Computed values

DFT-PBEsol predicts that F₆IRb (space group R-3m, #166) has a bulk modulus B0 of 13 GPa.
B3LYP gives C₇Si₅Ti₂ (space group R3m, #160) a bulk modulus B0 of 197 GPa.
DFT-PBEsol gives Al₃CuTa₂ (space group R-3m, #166) a bulk modulus B0 of 173 GPa.
DFT-PBEsol predicts that Ba2Pd2Si3Ge3 (space group C2) has a bulk modulus B0 of 86 GPa.